Simulation summary

According to r2SCAN, the RhSi/H-terminated diamond(110) interface has an interface energy E_int of 0.41 J/m². According to r2SCAN, MoNi3 on GaP(110) has an interface energy E_int of 0.69 J/m². According to r2SCAN, the Na/c-BN(001) interface has an interface energy E_int of 4.12 J/m². According to r2SCAN, the RhPb₂/3C-SiC(001) interface has an interface energy E_int of 1.06 J/m².